- CH2CO* → CH2C* + O* on Ru(0001): rev-vdW-DF2 d_TS(C-O), breaking bond 1.80 Å, ν_imag of the transition state (magnitude, slab frozen) 527 cm-1, net Bader charge of the adsorbate at the transition state -0.99 e, zero-point energy correction to the forward activation energy -0.06 eV
- dissociation of adsorbed AlBr into adsorbed Al and Br on Mo(321): r2SCAN+rVV10//rev-vdW-DF2 (remark: the same calculation in rev-vdW-DF2 missed its lab check) reaction barrier measured from the adsorbed reactant 0.10 eV, saddle-point energy with respect to the gaseous reactant -4.28 eV